Simulation summary

Calculations on Cd24Be7SnSe32 in P-43m, #215 with DFT (PBEsol) yield a calculated band gap of 0.40 eV.